First-principles data

* amorphous InGaZnO4, O atom (bonded to 2 In and 2 Ga; to 1 In and 2 Ga without the defect; 3.77 Å from the defect) at interstitial H (charge -1; as H on metal; nearest metals Zn at 1.6 Å, Zn at 1.7 Å, In at 3.2 Å, In at 3.2 Å and Ga at 3.3 Å): r2SCAN meta-GGA (remark: not checked against measurements; a learned potential made the glass; usually not the lowest form at this charge; without the cell's charged background, about 0.2 eV higher per unit of positive charge; with the core hole its sign may differ) initial-state O 1s core-level shift (CLS) from the mean O binding energy in the defect-free film 0.01 eV, defect-induced initial-state shift in the O 1s binding energy of the same atom 0.25 eV
* amorphous InZnO_x (In/Zn = 1/1), O atom (bonded to 2 In and 2 Zn; 3.85 Å from the defect) at interstitial H (charge -1; as H on metal; nearest metals Zn at 1.7 Å, In at 1.8 Å, Zn at 2.5 Å, In at 2.8 Å and Zn at 3.3 Å): r2SCAN meta-GGA (remark: not checked against measurements; a learned potential made the glass; usually not the lowest form at this charge; without the cell's charged background, about 0.2 eV higher per unit of positive charge; with the core hole its sign may differ) initial-state O 1s core-level shift (CLS) from the mean O binding energy in the defect-free film -0.21 eV, defect-induced initial-state shift in the O 1s binding energy of the same atom 0.07 eV
* amorphous InGaO_x (In/Ga = 2/1), O atom (bonded to 3 In and 1 Ga; 2.15 Å from the defect) at an O vacancy (charge 0; the missing O was bonded to 1 In and 2 Ga; nearest metals In at 1.7 Å, Ga at 1.8 Å, Ga at 2.5 Å, Ga at 3.3 Å and In at 3.4 Å): r2SCAN meta-GGA (remark: not checked against measurements; a learned potential made the glass; includes a lasting rearrangement of the glass; with the core hole its sign may differ) initial-state O 1s core-level shift (CLS) from the mean O binding energy in the defect-free film 0.33 eV, defect-induced initial-state shift in the O 1s binding energy of the same atom 0.10 eV
* amorphous In₂O₃, O atom (neighbours In at 2.15 Å (which has 5 O), In at 2.16 Å (6 O), In at 2.31 Å (6 O), In at 2.37 Å (5 O); 2.53 Å from the defect) at interstitial H (charge -1; as H on metal; nearest metals In at 1.9 Å, In at 2.0 Å, In at 2.9 Å, In at 3.0 Å and In at 3.2 Å): r2SCAN meta-GGA (remark: not checked against measurements; a learned potential made the glass; usually not the lowest form at this charge; without the cell's charged background, about 0.2 eV higher per unit of positive charge; with the core hole its sign may differ) initial-state O 1s core-level shift (CLS) from the mean O binding energy in the defect-free film -0.44 eV, defect-induced initial-state shift in the O 1s binding energy of the same atom -0.41 eV